DFT results

At the r2SCAN level, an O atom (bonded to 2 In and 2 Zn; to 2 In and 1 Zn without the defect; 3.19 Å from the defect) at an O vacancy (charge +2; the missing O was bonded to 2 In and 2 Zn; nearest metals Zn at 2.2 Å, In at 2.5 Å, In at 2.6 Å, Zn at 2.7 Å and Zn at 3.1 Å) in indium zinc oxide (amorphous, 1 In per 2 Zn) (remark: not checked against measurements; a learned potential made the glass; without the cell's charged background, about 0.2 eV higher per unit of positive charge; with the core hole its sign may differ) shows an initial-state contribution to the O 1s binding energy shift from the average over O atoms in the defect-free film of -0.14 eV and a defect-induced initial-state shift in the O 1s binding energy of the same atom of 0.34 eV.
According to HSE06, a pair made of a Cl substitutional on O and a Ga substitutional on Al in alpha-Al2O3 (charge +2, spin 1/2, about C1 symmetry, nucleus: Cl with 3 Al at 2.14 to 2.27 Å and 1 Ga at 2.33 Å, part of the defect, 2.76 Å from the atom with the most spin) has a ³⁵Cl NQCC of 14.0 MHz, an asymmetry parameter η of 0.61, a ∫(ρ↑ − ρ↓) dV over the atom's Voronoi cell of 0.006 electrons and an atomic p spin population ρ_p (PAW sphere) of 0.006 electrons.
At the r2SCAN+rVV10 level, the band of the Hf-O stretch of O bonded to two Hf and Ru (the lower in wavenumber of 2 such; one mode per cell) at the reacting site after the step O-H* + RuCp2 → O-Ru(C5H5)* + CpH on hydroxylated (-111)-oriented monoclinic HfO2 surface with 2.3 × 10¹⁴ terminal and 2.3 × 10¹⁴ bridging OH per cm² (1.3 nm² cell) (remark: not checked against measurements; the product may have lower forms; less sure, as it couples to atoms that were held) shows an absolute IR intensity A per cell (E-field perpendicular to the surface) of 0.1 km/mol.
At the PBEsol level, the band of the bend of CH bonded to two C and Hf (mixed with the C-C stretch of CH bonded to two C and Hf; the highest in wavenumber of 6 such; 2 modes per cell) at the reacting site after the step O-H* + (O)2Hf(C5H5)(NMe2)* → (O)3Hf(C5H5)* + HNMe2 (earlier: HfCp(NMe2)3 binds at O-H and loses NMe2 as HNMe2, then the grafted group loses NMe2 as HNMe2 to another O-H) on amorphous SiO2 with a surface OH density of 4.1 nm⁻² (1.5 nm² cell) (remark: such values missed their lab check in r2SCAN+rVV10; one small patch, and a learned potential made the glass; the product may have lower forms) shows an intensity-weighted mean harmonic frequency of 1426 cm⁻¹.
At the optB88-vdW//rev-vdW-DF2 level, the reaction MoCp2Cl2* → MoCp2Cl* + Cl* on Mo(110) (remark: this method puts whole depositions too far uphill; an adsorbate's ring lies on the surface, and has nearly left its metal) shows a surface reaction energy ΔE, each adsorbate in its own cell of -3.10 eV.